Computed values

crystal & space group & case & functional & remark & result \\
\hline
C & Fd-3m & Sn on C's site next to a vacancy of C, net spin 1 μB at charge +1 and 2 μB at charge 0 & DFT-r2SCAN & such values missed their lab check & effective phonon energy ħΩ in charge state +1, along the +1/0 configuration coordinate 134 meV; reorganization energy in charge state 0, from the optimized geometry of charge state +1 0.03 eV; Huang-Rhys parameter for charge state 0, from the relaxed geometry of charge state +1 0.19; effective phonon energy ħΩ in charge state 0, along the +1/0 configuration coordinate 135 meV; 0 K emission peak width (FWHM) for capture of a CBM electron by the +1 charge state 0.14 eV \\
zinc-blende SiGe & - & Cu_Si defect, ordered-alloy cell, N↑ − N↓ equivalent to 1 μB with defect charge 0 and 0 μB with defect charge -1 & DD-r²SCAN & the spin is unsure; a lower electronic state was found; such values missed their lab check & effective phonon energy ħΩ in charge state 0, along the 0/-1 configuration coordinate 9 meV; reorganization energy in charge state -1, from the optimized geometry of charge state 0 0.21 eV; Huang-Rhys parameter for charge state -1, from the relaxed geometry of charge state 0 16; effective phonon energy ħΩ in charge state -1, along the 0/-1 configuration coordinate 13 meV; 0 K emission peak width (FWHM) for capture of a CBM electron by the 0 charge state 0.10 eV \\